Calculated properties

At the hybrid DFT (HSE06) level, an O vacancy with 2 N in place of 2 O beside it near the interface of amorphous HfO2 on amorphous In3GaZn2O8 (0.5 Å into the amorphous In3GaZn2O8 from interface 1) (remark: one site in one model; one charge is only metastable; the glass itself may hold the carrier; this method missed its lab check) shows an E(0/-1) − EV, with EV of amorphous In3GaZn2O8 of 2.47 eV and an E(0/-2) − EV, with EV of amorphous In3GaZn2O8 of 2.30 eV. At the DFT (r2SCAN) level, H_i point defect near the interface of a-Al2O3 on a-In3GaZn2O8 (depth of 3.6 Å in amorphous In3GaZn2O8 from interface 2, 1 O neighbor(s) in charge state +1, 1 In and 1 Zn neighbor(s) in charge state -1) (remark: one site in one model; one charge is only metastable; the glass itself may hold the carrier; the same calculation in HSE06 missed its lab check) shows an E(+1/-1) − EV, with EV of amorphous In3GaZn2O8 of 2.09 eV.